Formula & Space group & Theory & Result \\
\hline
monoclinic BaPtV$_{2}$O$_{8}$ (barium platinum vanadium oxide) & C2/m, #12 & r2SCAN & electron DOS mass m$_{de}$ 3.4 m₀; N$_{c}$ at 300 K 1.6e+20 per cm³; ΔE to next CB 0.22 eV; effective mass of a hole (m*$_{h}$) 2.5 m₀; m*$_{DOS}$,h 6.2 m₀; effective valence band density of states (300 K) 3.9e+20 per cm³ \\
rhombohedral SrNbF$_{6}$ (strontium niobium fluoride) & R$\bar{3}$m, #166 & r2SCAN & electron DOS mass m$_{de}$ 6.2 m₀; N$_{c}$ at 300 K 3.8e+20 per cm³; energy separation to the next conduction band of the same spin 0.00 eV; energy separation to the opposite-spin conduction band minimum 0.45 eV; effective mass of a hole (m*$_{h}$) 32 m₀; m*$_{DOS}$,h 22 m₀ \\
trigonal IrCdTlH$_{6}$ (iridium cadmium thallium hydride) & P312, #149 & r2SCAN & electron DOS mass m$_{de}$ 0.72 m₀; N$_{c}$ at 300 K 1.5e+19 per cm³; ΔE to next CB 2.94 eV; effective mass of a hole (m*$_{h}$) 0.81 m₀; m*$_{DOS}$,h 2.6 m₀; effective valence band density of states (300 K) 1.1e+20 per cm³ \\
tetragonal Mg$_{30}$FeVO$_{32}$ (magnesium iron vanadium oxide) & P4/mmm, #123 & r2SCAN+U & electron DOS mass m$_{de}$ 20 m₀; N$_{c}$ at 300 K 2.3e+21 per cm³; energy separation to the next conduction band of the same spin 0.00 eV; energy separation to the opposite-spin conduction band minimum 0.13 eV; m*$_{DOS}$,h 22 m₀; effective valence band density of states (300 K) 2.6e+21 per cm³ \\
orthorhombic CsLi$_{2}$Br$_{3}$ (cesium lithium bromide) & Pbcn, #60 & r2SCAN+rVV10 & electron DOS mass m$_{de}$ 0.37 m₀; N$_{c}$ at 300 K 5.5e+18 per cm³; ΔE to next CB 0.86 eV; effective mass of a hole (m*$_{h}$) 1.9 m₀; m*$_{DOS}$,h 5.2 m₀; effective valence band density of states (300 K) 3e+20 per cm³ \\
orthorhombic BaB$_{4}$Se$_{7}$ & Pmn2$_{1}$, #31 & r2SCAN & electron DOS mass m$_{de}$ 1.9 m₀; N$_{c}$ at 300 K 6.7e+19 per cm³; ΔE to next CB 0.05 eV; effective mass of a hole (m*$_{h}$) 0.82 m₀; m*$_{DOS}$,h 1.1 m₀; effective valence band density of states (300 K) 3.1e+19 per cm³ \\
PtP2O6F2 & P-3 & r2SCAN+rVV10 & electron DOS mass m$_{de}$ 20 m₀; N$_{c}$ at 300 K 2.3e+21 per cm³; ΔE to next CB 0.00 eV; effective mass of a hole (m*$_{h}$) 9.7 m₀; m*$_{DOS}$,h 19 m₀; effective valence band density of states (300 K) 2.1e+21 per cm³ \\
orthorhombic Cu$_{2}$SiSe$_{2}$S & Cmc2$_{1}$, #36 & r2SCAN & electron DOS mass m$_{de}$ 0.35 m₀; N$_{c}$ at 300 K 5.3e+18 per cm³; ΔE to next CB 0.49 eV; effective mass of a hole (m*$_{h}$) 0.78 m₀; m*$_{DOS}$,h 1.2 m₀; effective valence band density of states (300 K) 3.5e+19 per cm³ \\
monoclinic C$_{7}$H$_{4}$Ag$_{2}$O$_{6}$S & C2/c, #15 & r2SCAN+rVV10 & electron DOS mass m$_{de}$ 5.5 m₀; N$_{c}$ at 300 K 3.3e+20 per cm³; ΔE to next CB 0.00 eV; effective mass of a hole (m*$_{h}$) 5.4 m₀; m*$_{DOS}$,h 8.6 m₀; effective valence band density of states (300 K) 6.4e+20 per cm³ \\
Sr(O2)Br2 & C2/m & r2SCAN+rVV10 & electron DOS mass m$_{de}$ 31 m₀; N$_{c}$ at 300 K 4.3e+21 per cm³; energy separation to the next conduction band of the same spin 0.03 eV; m*$_{DOS}$,h 37 m₀; effective valence band density of states (300 K) 5.6e+21 per cm³; energy separation to the next valence band of the same spin 0.01 eV \\
BeGa2Te4 & I-4 & r2SCAN+rVV10 & electron DOS mass m$_{de}$ 0.57 m₀; N$_{c}$ at 300 K 1.1e+19 per cm³; ΔE to next CB 0.09 eV; effective mass of a hole (m*$_{h}$) 0.44 m₀; m*$_{DOS}$,h 1.2 m₀; effective valence band density of states (300 K) 3.5e+19 per cm³ \\
monoclinic Mg$_{3}$AsP & P2$_{1}$/m, #11 & r2SCAN+rVV10 & electron DOS mass m$_{de}$ 0.81 m₀; N$_{c}$ at 300 K 1.8e+19 per cm³; ΔE to next CB 0.17 eV; effective mass of a hole (m*$_{h}$) 1.0 m₀; m*$_{DOS}$,h 1.8 m₀; effective valence band density of states (300 K) 6e+19 per cm³ \\